First-principles data

PBEsol gives Ti-doped polar orthorhombic HfO2 (Pca2₁) with Ti on 6.25% of cation sites ((001) film at -1% biaxial strain, one quasi-random Hf30Ti2O64 cell, single domain, axis 1 the long one and 3 along the polarization as counted from fluorite) (remark: not checked against measurements) a clamped-film piezoelectric coefficient d33,f along the film normal of -2.66 pm/V.
r²SCAN+rVV10 gives Al_Te defect in a free-standing 2H-MoTe2 monolayer (remark: a lower bound, as the guest's own compounds aren't counted; not checked against measurements) a formation energy of the neutral defect under Mo-rich conditions, with μ_Al referenced to fcc Al of 2.00 eV and a formation energy of the neutral defect under Te-rich conditions, with μ_Al referenced to fcc Al of 2.33 eV.
r²SCAN+rVV10//rev-vdW-DF2 gives the reaction of adsorbed NH with adsorbed O to form adsorbed OH and adsorbed N on iridium (211) (remark: the same calculation in rev-vdW-DF2 missed its lab check) an energy barrier measured from the isolated adsorbed reactants of 1.02 eV.
LAK on r²SCAN geometries predicts that an O atom (bonded to 1 Ga and 3 Zn; 3.04 Å from the defect) at an O vacancy holding one H (charge +1; as H on metal; the missing O was bonded to 2 Ga and 2 Zn; nearest metals Ga at 1.9 Å, Zn at 2.1 Å, Zn at 2.5 Å, Ga at 3.0 Å and Zn at 3.1 Å) in amorphous In-Ga-Zn oxide (In:Ga:Zn = 1:3:6) (remark: such values missed their lab check; a learned potential made the glass) has a ¹⁷O quadrupole coupling constant (C_Q) of -2.90 MHz.
r2SCAN predicts that vacancy-mediated iron diffusion in titanium nitride (space group Fm-3m, cubic) (on N's site, paired with a vacancy of N) (remark: not checked against measurements; activation energies built on it missed their lab check) has a migration barrier in all three dimensions of 2.50 eV and an E_saddle,max (solute hops) − E_min (solute–vacancy pair) of 0.64 eV.
r²SCAN-D4//ωB97X-D3(BJ) predicts that gaseous NiCl2(OMe2) (name: dichloro(dimethyl ether)nickel) (remark: not checked against measurements; a ground state's spin is unsure) has an IE_ad of 9.50 eV.
LAK ΔSCF on r²SCAN geometries gives an O atom (neighbours In at 2.12 Å (which has 5 O), In at 2.18 Å (6 O), In at 2.22 Å (5 O), In at 2.23 Å (6 O); 2.38 Å from the defect) at an O vacancy (charge +2; the missing O was bonded to 3 In and 1 Zn; nearest metals Zn at 1.9 Å, In at 2.1 Å, In at 2.4 Å, In at 2.9 Å and In at 3.3 Å) in amorphous oxide of In and Zn in the atomic ratio 2:1 (remark: not checked against measurements; a learned potential made the glass; includes a lasting rearrangement of the glass; without the cell's charged background, about 0.2 eV higher per unit of positive charge) a XPS chemical shift ΔE_b of the O 1s level relative to its mean in the defect-free film of 0.37 eV.
LDA predicts that Pca21-phase HfO2 with silicon on 3.12% of its cation sites and charge-uncompensated vacancies on 1.56% of its O sites (stress-free, one quasi-random Hf31SiO63 cell, uniform polarization reversal with the polar and spacer layers swapping roles) (remark: not checked against measurements) has an energy of the switched state referenced to the as-built state, dopants staying on the same sites of 27.3 meV per formula unit and a ferroelectric polarization P_s along c, half of the total reversal 2P_s of 53.0 μC/cm².
r2SCAN predicts that a Ga atom (bonded to 5 O; 3.90 Å from the defect) at interstitial H (charge -1; as a hydroxyl; nearest metals In at 2.5 Å, In at 2.7 Å, Ga at 2.9 Å, In at 3.0 Å and Ga at 3.0 Å) in low-density a-InGaZnO4 model with ρ = 5.53 g·cm⁻³ (remark: not checked against measurements; a learned potential made the glass; it may ionize in a larger cell; metals trap two of the electrons, and in HSE06 such forms are almost never as stable as charge +1; without the cell's charged background, about 0.2 eV higher per unit of positive charge; with the core hole its sign may differ) has an initial-state chemical shift of the Ga 1s binding energy from its mean in the defect-free film of 0.00 eV and an initial-state Ga 1s core-level binding energy shift relative to the same atom in the defect-free structure of 0.10 eV.
RPBE on rescaled rev-vdW-DF2 geometries gives Ni2Si(100) (δ phase, Ni termination) with F on one top-plane Ni site (axes b < a < c, F relaxes off the site) (remark: the same calculation in rev-vdW-DF2 missed its lab check on pure metals) a seg. energy (ref. like site at depth 4.4 Å, negative favors this site) of -3.91 eV.
rev-vdW-DF2 predicts that MoO(C6H6)* on Mo(321) has a net Bader charge of the adsorbate of -1.91 e, a work function shift on adsorption at 1 adsorbate per 1.11 nm² of -0.48 eV and a highest harmonic vibrational frequency of the adsorbate of 3070 cm^-1.
PBE0-D3(BJ)//ωB97X-D3(BJ) gives the gas-phase dissociation WCp2H → WCp2 + H (remark: not checked against measurements) a bond dissociation energy (BDE) at 0 K of 2.95 eV.
rev-vdW-DF2 gives the reaction Ta(HN(CH3)2)(N(CH3)2)2N* → Ta(N(CH3)2)2N* + HN(CH3)2* on N-terminated ε-TaN(10-11) (remark: this method puts whole depositions too far uphill) a ΔE_rxn (species adsorbed separately) of -1.22 eV.
HSE06 predicts that an O vacancy in amorphous In-Ga-Zn oxide (In:Ga:Zn = 1:1:4) (mean over sites, Fermi level at the conduction band minimum, against ½O2) (remark: a learned potential made the glass; not checked against measurements; some of its traps are shallow in r2SCAN, and may ionise in a larger cell) has an energy required to form the defect in charge state 0 of 3.53 eV.
ωB97X-D3(BJ) predicts that gaseous SeS⁺ (doublet, cation of: selenium monosulfide) has a selenium–sulfur distance of 1.936 Å.
RPBE-D3//r²SCAN+rVV10 predicts that Hf(NMe2)4 adsorbed on Ge(100)-(2×1), with one OH and one H on each dimer, and every OH on the same side of the row (coverage 0.78 per nm², intact) (remark: not checked against measurements; at best metastable, as a reacted form is lower in r2SCAN+rVV10) has an adsorption energy (negative if bound) of -1.08 eV.